Computed values

| Crystal | Space group | Case | Method | Calculated E$_{gap}$ [eV] |
|---|---|---|---|---|
| RaTiSeO6 | P312 | at 6 GPa | HSEsol | 3.28 |